Simulation summary

| compound | system | method | E_vac − E_CBM [eV] |
|---|---|---|---|
| 2H-GaCuO2 (10-10) | film 10.5 angstroms in thickness | HSE06+D3(BJ) | 3.92 |